First-principles data

compound, symmetry, case, method, result, experimental value
rhombohedral chromium(III) chloride, -, uniaxial [11-20] strain of -2.25%, r2SCAN+rVV10, lattice parameter along the a axis 5.956 angstrom; c-axis lattice parameter 17.30 angstrom; mass density 3.014 g/cm³; mean nearest-neighbour (NN) spacing 2.336 angstrom; minimum distance from Cl to its nearest neighbors 2.333 angstrom; d_max from Cl to its first coordination shell 2.346 angstrom, "unstrained CrCl3 (FeCl3 type, R-3): a = 6 Å; unstrained CrCl3 (phase not stated): density = 2.8 g/cm³"
Fe-Co-Pt-Ni compound Fe3CoPt4Ni4, "Pmm2, no. 25", uniaxial [100] strain of -1%, PBE, lattice parameter along the a axis 3.688 angstrom; length of lattice vector b 3.776 angstrom; c-axis lattice parameter 11.11 angstrom; mass density 13.32 g/cm³; mean nearest-neighbour (NN) spacing 2.564 angstrom; minimum distance from Fe to its nearest neighbors 2.490 angstrom, -
Ni-Al compound Ni3Al4, "C2/m, no. 12", (100) in-plane biaxial strain of +2.4%, PBEsol, lattice parameter along the a axis 10.89 angstrom; length of lattice vector b 3.933 angstrom; c-axis lattice parameter 4.867 angstrom; mass density 4.773 g/cm³; mean nearest-neighbour (NN) spacing 2.388 angstrom; minimum distance from Ni to its nearest neighbors 2.363 angstrom, -
GeBiSbS4, "I-4m2, no. 119", -, PBEsol, lattice parameter along the a axis 5.483 angstrom; c-axis lattice parameter 10.76 angstrom; mass density 5.458 g/cm³; mean nearest-neighbour (NN) spacing 2.705 angstrom, -